Computed values

r2SCAN meta-GGA gives H trapped at a vacancy of Al in Ni2Al3 (P-3m1) (the lowest of the inequivalent Al sites, H next to 1 Ni) a H vibrational energy ħω (lowest of three modes, frozen host lattice) of 38 meV, a H LVM energy (middle of 3 modes, fixed host) of 38 meV and a highest H vibrational frequency ħω in the rigid-lattice approximation of 232 meV. r²SCAN ΔSCF on r²SCAN+rVV10 geometries predicts that a Zr atom (bonded to 4 Cl, and to 2 O of the surface) of intact adsorbed ZrCl4 on am-HfO2 with a surface OH concentration of 6.7 per nm² (adsorption density 0.84 nm⁻²) (remark: not checked against measurements; one small patch, and a learned potential made the glass; a bond of the surface opens; less sure for a transition metal in a compound) has a Zr 3d5/2 BE shift from Zr with 4 bonded Cl neighbors in ZrCl4 vapor of -2.59 eV, an initial-state contribution to the Zr 3d5/2 core-level shift relative to Zr bonded to 4 Cl in gas-phase ZrCl4 of -1.46 eV and a screening term in ΔEB(Zr 3d5/2) relative to Zr bound to 4 Cl in ZrCl4(g) of -1.13 eV. transition-state theory on PBE0-D3(BJ) gives the gas-phase reaction TiF4 + H2O → TiF3(OH) + HF (remark: not checked against measurements; the saddle lies below the separated products; the barrier from the reactants' complex may be much higher) a log10 of the rate per molecule in s⁻¹ at a co-reactant partial pressure of 100 Pa and 200 °C of -0.4, a log10 of the rate per molecule in s⁻¹ at a co-reactant partial pressure of 100 Pa and 300 °C of 0.3 and a log10 of the rate per molecule in s⁻¹ at a co-reactant partial pressure of 100 Pa and 400 °C of 0.8. r²SCAN+rVV10//rev-vdW-DF2 gives MoNF3 adsorbed on Mo/N-terminated β-Mo2N(001) (remark: the same calculation in rev-vdW-DF2 missed its lab check) an E_f (vs. Mo(s), HF(g), NH3(g), H2(g)) of -4.72 eV. HSE06 ΔSCF on r²SCAN geometries predicts that a Zn atom (neighbours O at 1.88, 1.94, 2.01 and 2.03 Å; nearest metal In at 2.92 Å; 2.66 Å from the defect) at interstitial H (charge +1; as a hydroxyl; nearest metals Ga at 2.3 Å, Ga at 2.4 Å, Ga at 2.6 Å, Zn at 2.7 Å and In at 2.7 Å) in a-InGaZnO (In:Ga:Zn = 2:2:1) (remark: not checked against measurements; a learned potential made the glass; without the cell's charged background, about 0.2 eV higher per unit of positive charge) has a XPS chemical shift ΔEb of the Zn 2p level relative to its mean in the defect-free film of -0.24 eV. PBEsol on r²SCAN geometries predicts that Mn substituting for Al at the I2 intrinsic stacking fault on (0001) in AlN (P63mc) (net charge -1 e) (remark: not checked against measurements) has a dopant segregation energy at the site closest to the fault plane, taken from the side of the polar fault with the lower dopant energy, negative values meaning segregation is favored of 0.016 eV and a minimum segregation energy over sites near the planar fault, for the side of the polar fault on which the defect has the lower energy, negative if bound to the fault of -0.075 eV. PBE0-D3(BJ)//ωB97X-D3(BJ) gives the gas-phase dissociative electron attachment e⁻ + Nb(O)Me → NbO + CH3⁻ (remark: not checked against measurements) a thermodynamic energy threshold E_thr at 0 K of 2.57 eV. PBE0-D3(BJ)/SMD//B3LYP-D4 gives neutral Si–N bond hydrolysis in Si(OH)3–NHBH2 (SiBN cluster model) in water (direct mechanism in pure water, no adduct, 3 extra explicit H2O, alternative to the lowest-energy path found) (remark: this method missed its lab check; ωB97M-V's Si-N barriers are far below those from measured etch rates) a maximum Gibbs energy rise from the reactants or any minimum to a later transition state at 25 °C of 108.7 kJ/mol. PBEsol ΔSCF on r²SCAN geometries gives a vacancy–vacancy defect pair (V_{Ge}–V_{O}) in rutile GeO2 (charge -2, atom: O with 2 Ge at 1.74 to 1.76 Å, 2.0 Å from the defect) (remark: such values missed their lab check) an O 1s XPS chemical shift relative to the defect-free host of -2.31 eV. r2SCAN meta-GGA predicts that a C–H defect pair (C_{O}–H_{i}) in beta-Ga2O3 (charge +1, at a 3-fold site of O, C1 symmetry, local vibrational mode: the 3rd highest of 4, a bend or wag of H across its bond to O) has a harm. freq. of 1319 cm^-1, a harmonic frequency calculated in the 80-atom host supercell with one k-point of 1331 cm^-1, a harmonic vibrational frequency of the deuterated defect (H → D) of 953 cm^-1 and a harmonic wavenumber after ¹⁶O → ¹⁸O isotopic substitution of one oxygen atom 1.04 Å from the defect's hydrogen of 1317 cm^-1. unimolecular rate theory on ωB97M(2)//PBE0-D3(BJ) predicts that gaseous Ni(PF3)4 (10 Pa in 100 Pa N2) (remark: the same calculation in ωB97M-V missed its lab check on main-group rates) has a common logarithm of the upper bound to the total one-step unimolecular thermal decomposition rate in s⁻¹ at 100 °C of -5.7, a common logarithm of the upper bound to the total one-step unimolecular thermal decomposition rate in s⁻¹ at 200 °C of -0.1, a common logarithm of the upper bound to the total one-step unimolecular thermal decomposition rate in s⁻¹ at 300 °C of 3.6, a common logarithm of the upper bound to the total one-step unimolecular thermal decomposition rate in s⁻¹ at 400 °C of 5.8 and a temperature at which the upper bound on the total single-step unimolecular decomposition rate constant reaches 0.01 s⁻¹ of 160 °C. HSE06 ΔSCF on r²SCAN geometries gives a Ge–Zn defect pair (Ge_{Si}–Zn_{Si}) in Si (charge -2, atom: Ge with 3 Si at 2.38 Å and 1 Zn at 2.39 Å, part of the defect) (remark: such values missed their lab check; one k-point can split like atoms by about 0.3 eV) a Ge 2p XPS chemical shift vs. Ge on the Si site (q = 0) of -1.26 eV.